Simulation summary

| crystal | space group | case | method | remark | surface energy [J m-2] |
|---|---|---|---|---|---|
| orthorhombic InKSe | Cmcm | (100)-oriented surface, 12.1 Å thick film | r2SCAN | - | 0.58 |
| trigonal Cu$_2$Ni$_2$Co | P$\bar{3}$m1 | (10$\bar{1}$0)-oriented surface, 8.6 Å thick film | r2SCAN+rVV10 | doubtful: it includes the strain energy of another functional's geometry | 2.62 |
| monoclinic HgAg$_2$GeS$_3$Te | Cm | (010)-oriented surface, 12.0 Å thick film | WC | doubtful: it includes the strain energy of another functional's geometry | 0.35 |
| orthorhombic W$_2$B$_3$ | Imm2 | (100)-oriented surface, 6.1 Å thick film | r2SCAN | - | 3.46 |